Computed values

SbS2 (C2/m), +0.5% biaxial strain in the (001) plane
functional: PET-MAD-S 1.6+D3(BJ) (machine-learned potential)
strain energy E_s: 0.310 meV per atom
mean biaxial stress (tension positive): 0.427 GPa

orthorhombic Be₂PN₃ (Cmc2₁), +1.5% uniaxial strain along [001], other dimensions held
functional: MACE-MPA-0 (machine-learned potential)
strain energy E_s: 2.974 meV per atom
stress along the uniaxial loading direction (positive for tension): 7.941 GPa